Computed values

bixbyite indium sesquioxide, N-on-O substitution, net spin 2 μB at charge +3 and 1 μB at charge +2; DD-r2SCAN (remark: such values missed their lab check); vertical transition energy for radiative electron capture, initial charge state +3 0.28 eV; vertical photoionization energy for electron emission from charge state +2 3.10 eV
amorphous 1:4:1 indium-gallium-zinc oxide, O atom (bonded to 1 In, 1 Ga and 1 Zn at 1.81 to 2.12 Å), defect-free, quenched sample 7; LAK on r2SCAN geometries (remark: such values missed their lab check; a learned potential made the glass); ¹⁷O quadrupolar coupling constant C_Q 4.44 MHz
Nb_3 cluster on the clean m-HfO2(-111) surface, lowest form found, unreacted with the surface; rev-vdW-DF2 (remark: the same calculation in r2SCAN+rVV10 missed its lab check; rests on an intact structure that is metastable against reacting with the surface); cluster binding energy per atom vs. separated adatoms on the surface (positive = bound) 2.16 eV; dissociation energy for loss of one atom as an isolated adatom 3.36 eV
gas-phase dissociative ionization e⁻ + Hf(vinyl)4 → Hf(vinyl)3 + C2H3⁺ + 2 e⁻; CCSD(T)//ωB97X-D3(BJ) (remark: not checked against measurements); Eth (thermochemical, 0 K) 12.33 eV
amorphous HfO2 on amorphous Al2O3, O atom (bonded to 3 Al at 1.76 to 1.95 Å; 3.8 Å from the defect's centre; 5.6 Å into the amorphous Al2O3 from the interface) at interstitial H (charge +1; 4.9 Å into the amorphous Al2O3 from the interface) in a stack; r2SCAN ΔSCF on HSE06 geometries (remark: atoms' shifts narrowly missed their lab check; one small model of the interface); O 1s core-level shift relative to the same atom in the defect-free structure 1.47 eV
zinc-blende GaAs (F-43m), Sn on As's site, charge +1, 2 unpaired electrons, no free-carrier scattering; r2SCAN + T-matrix and Boltzmann transport (remark: this method missed its lab check on dopants that give free carriers; the defect's scattering is probably a little low; leaves out scattering by the defect's spin or reorientation; rough, as its electronic state depends on the k-points; sensitive to a small gap between the defect's levels); defect concentration for a 10% reduction in lattice thermal conductivity at 300 K 9.6e+18 cm^-3; defect concentration for a 50% reduction in lattice thermal conductivity at 300 K 1.6e+20 cm^-3
non-crystalline GeS2, reaction S-S + HBr → S-Br + H-S of one molecule with one S-S bond, at one 2.06 Å bond picked as typical, with the attacked S bonded to 1 S and 1 Ge, and the leaving S to 1 S and 1 Ge at an angle of 102° to the bond; r2SCAN on r2SCAN+rVV10 geometries (remark: barely checked against measurements; a learned potential made the glass; probably about 0.2 eV too low, to judge by coupled cluster on molecules; the highest of 2 saddles; a higher saddle may lie on the way); transition state energy ETS (referenced to the free gas and pristine glass) 1.41 eV; barrier height from the molecule's lowest-energy configuration adjacent to the bond 1.65 eV
interstitial O in amorphous Ga-Zn oxide (Ga:Zn = 2:1), at a site where it rests at charge 0 as a peroxide ion, with O bonded to Ga at 1.90 Å, and O bonded to Zn at 2.05 Å, Zn at 2.08 Å, Ga at 2.19 Å, Fermi level at the conduction band minimum, against ½O2; r2SCAN (remark: a learned potential made the glass; not checked against measurements, and a related check on crystals missed; one site in one model; includes a lasting rearrangement of the glass); defect formation energy E^f[X^q] for q = -2 -1.45 eV